First-principles data

- SnS-type GeSe monolayer, at -2% biaxial strain, relaxed from a polar start: DFT-PBEsol (remark: not checked against measurements) 2D stress along the armchair axis (positive if tensile) -1.36 N/m, 2D stress along the zigzag axis (positive if tensile) -1.88 N/m
- an SnS-type monolayer of GeS, at +4% strain along the zigzag axis with the other axis held, relaxed from a polar start: DFT-r2SCAN (remark: not checked against measurements) 2D stress along the armchair axis (positive if tensile) 0.60 N/m, 2D stress along the zigzag axis (positive if tensile) 1.76 N/m